DFT results

Q: What does DFT-PBEsol give for Cu self-diffusion along the Σ7 (321)[-111] symmetric tilt grain boundary in fcc Cu (remark: the same calculation in r2SCAN missed its lab check)?
A: The migration barrier of the Cu vacancy (along [-111]) is 0.59 eV, the migration barrier of the Cu vacancy (along [1-45]) is 0.59 eV, the migration barrier of the Cu self-interstitial (along [-111]) is 0.79 eV and the migration barrier of the Cu self-interstitial (along [1-45]) is 0.88 eV.